PBEsol gives a (110) film of VFe (about 10 Å thick) (remark: doubtful) a work function of 4.56 eV. MACE-MPA-0 (machine-learned potential) predicts that a 2D sheet of rhombohedral Ge1 S2 Sb2 Te2 (#160) (thickness 1 layer) (remark: doubtful: it includes the strain energy of another functional's geometry) has a formation energy from the elements of -0.14 eV atom⁻¹.